Within r2SCAN, MgSnPb3Se5 (space group Cm) is found to have an electron band mass of 0.22 m_e.